First-principles data

InGaZnO4 (P2/m), Zn on Ga's site next to Zn on Ga's site, Ga and Zn ordered in rows, charge +1, spin 3/2, about Cs symmetry, nucleus: In with 6 O at 2.15 to 2.23 Å, 6.59 Å from the atom with the most spin
functional: DD-PBE0 on HSE06 geometries
remark: the isotropic part lacks core polarization
isotropic hyperfine coupling constant a_iso for ¹¹⁵In: -15.3 MHz
¹¹⁵In dipolar hyperfine coupling T (A∥ = A_iso + 2T): 0.22 MHz

bixbyite In2O3 (Ia-3), N on O's site next to interstitial H, charge +1, spin 1/2, about C1 symmetry, nucleus: In with 5 O at 2.15 to 2.23 Å and 1 N at 2.19 Å, 2.19 Å from the atom with the most spin
functional: DD-PBE0 on HSE06 geometries
remark: this charge is never the stable one; the isotropic part lacks core polarization
isotropic hyperfine coupling constant a_iso for ¹¹⁵In: -161 MHz
¹¹⁵In dipolar hyperfine coupling T (A∥ = A_iso + 2T): -0.84 MHz